Calculations on orthorhombic NaAlP2 (sodium aluminum phosphide) (space group P212121) with DFT-HSE06 yield a ΔH_f of -0.53 eV per atom.

With DFT-r2SCAN, we obtain for tetragonal ZnAl2Te4 (zinc aluminum telluride) (space group I-42m) a ΔH_f of -0.57 eV per atom.

Calculations on cubic Na-Au compound NaAu2 (space group Fd-3m) with r2SCAN-L yield a ΔH_f of -0.37 eV per atom.

Calculations on trigonal Y6AuTe5 (yttrium gold telluride) (space group P-3m1) with r2SCAN+D4 yield a ΔH_f of -1.44 eV per atom.

With r2SCAN+rVV10, we obtain for monoclinic RbY3Hf2O9 (rubidium yttrium hafnium oxide) (space group P21/m) a ΔH_f of -3.65 eV per atom.

With DFT-r2SCAN, we obtain for cubic K3BaW4O12 (potassium barium tungsten oxide) (space group Im-3m) a ΔH_f of -2.40 eV per atom.

Calculations on monoclinic Zr3PbSnC2 (zirconium lead tin carbide) (space group P2/m) with DFT-r2SCAN yield a ΔH_f of -0.71 eV per atom.

With revTPSS, we obtain for hexagonal TbNi3GaB (terbium nickel gallium boride) (space group P6/mmm) a ΔH_f of -0.59 eV per atom.

Calculations on MgAgAs-type ErPdSb with DFT-r2SCAN yield a ΔH_f of -1.25 eV per atom.

With DFT-r2SCAN, we obtain for KVO3·H2O (space group P212121) a ΔH_f of -1.97 eV per atom.

Calculations on Ag2ZnSiS4 (space group Pc) with DFT-r2SCAN yield a ΔH_f of -0.61 eV per atom.

Calculations on tetragonal La2ZnO4 (lanthanum zinc oxide) (space group I4/mmm) with DFT-r2SCAN yield a ΔH_f of -3.03 eV per atom.

Measurements on CaO (cubic, Fm-3m) find a formation enthalpy of -635.1 kJ/mol (298 K). With DFT-r2SCAN, we obtain for hexagonal CaO (calcium oxide) (space group P63/mmc) a ΔH_f of -3.05 eV per atom.

With r2SCAN+rVV10, we obtain for K2Ba5Pt4Zn4C12 (space group P-3m1) a ΔH_f of -0.37 eV per atom.

Calculations on orthorhombic Ca-Co compound CaCo3 (space group Cmcm) with DFT-r2SCAN yield a ΔH_f of 0.25 eV per atom.

In experiments on CoGa (Pm-3m), the formation enthalpy is -71 kJ/mol, or -0.37 eV/atom (B2). With DFT-PBEsol, we obtain for beta-CoGa a ΔH_f of -0.33 eV per atom.

With r2SCAN+rVV10, we obtain for orthorhombic Cd1 S1 Se1 Zn1 (space group Pna21) a ΔH_f of -0.82 eV per atom.

Calculations on tetragonal O8 P2 Zn1 Zr1 (space group I-4m2) with DFT-r2SCAN yield a ΔH_f of -2.67 eV per atom.

When TaN (phase not stated) is measured, the formation enthalpy is -58.2 kcal/mol (298 K). With DFT-r2SCAN, we obtain for theta-TaN (space group P-6m2) a ΔH_f of -1.33 eV per atom.

Calculations on GeSb (space group R-3m) with DFT-r2SCAN yield a ΔH_f of 0.15 eV per atom.

With DFT-r2SCAN, we obtain for cubic Hf-Re-Rh compound Hf2ReRh (space group Fm-3m) a ΔH_f of -0.73 eV per atom.

With r2SCAN+rVV10, we obtain for orthorhombic Cs2CaO2 (cesium calcium oxide) (space group Ibam) a ΔH_f of -1.93 eV per atom.

With DFT-PBEsol, we obtain for hR24-WB3 (space group R-3m) a ΔH_f of -0.33 eV per atom.

Calculations on Ru3Ir2ZnSi4 (space group P212121) with DFT-r2SCAN yield a ΔH_f of -0.56 eV per atom.